DFT results

Q: What does DFT-HSE06 give for NbTi3Si4 (space group Pmm2)?
A: The theoretical energy gap is 0.0 eV.

Q: What does DFT-HSE06 give for BaCuBSe3 (space group C2/m)?
A: The theoretical energy gap is 1.8 eV.

Task: estimate the vdW-DF-cx result for LaSc2Ga3 (space group P4/mmm, #123).
Answer: density of electronic states g(E) within roughly 0.4 eV on either side of the Fermi level 0.619 states/eV per atom

Task: estimate the DFT-r2SCAN result for YPtZnAl2 (space group I4mm, #107).
Answer: ρ_ab (phonon-limited, 300 K) 17.03 micro-ohm cm, phonon contribution to the c-axis resistivity at room temperature 22.07 micro-ohm cm, λ_ep 0.483 and electronic mean free path ℓ at room temperature 6.747 nm